{"formula": "transition state for diffusion of P into the Si-terminated C54-TiSi2(111) surface", "case": "axes a < b < c, 1.5 P atoms/nm², between its most stable site up to 2.15 Å deep and that 2.15 to 4.3 Å deep", "xc": "rev-vdW-DF2", "remark": "the clean surface is partly reconstructed; the saddle leads to a state with a displaced host atom", "h_P above the clean-surface top atomic plane [Å]": -3.31, "minimum P–Ti interatomic distance [Å]": 2.53, "Bader charge on P [e]": -1.82}